Simulation summary

r²SCAN shifted to the HSE06 gap with spin–orbit coupling predicts that Na3AlBi2 (space group Ibam) has a calculated blueshift of the absorption onset from the bandgap of 0.37 eV, a photon energy at which the direct absorption coefficient reaches 10 μm⁻¹ of 1.35 eV, a coefficient of direct absorption for 589 nm light of 31 per μm and a maximum theoretical PV efficiency for a 0.5-micrometer-thick absorber (direct absorption only) of 1.3 %.